Computed values

With r²SCAN ΔSCF on r²SCAN+rVV10 geometries, we obtain for a surface Hf atom (bonded to 6 O, and to Cl of the adsorbate; 1.1 Å below the adsorbate-free surface's top heavy atom) beside reacted SiMe3Cl (split into C3H9Si (on O) and Cl (on Hf)) on hydroxylated monoclinic HfO2(001), with 7.6 bridging OH per nm² (coverage 0.95 per nm²) (remark: its lab check passed, but had no case like this; other products may be lower; less sure for a transition metal in a compound) a binding energy offset of the hafnium 4f7/2 photoemission peak from the substrate's own peak of -0.10 eV, an initial-state part of BE(Hf 4f7/2) − BE(substrate Hf 4f7/2) of -0.24 eV and a Hf 4f7/2 final-state shift vs. the substrate line of 0.14 eV.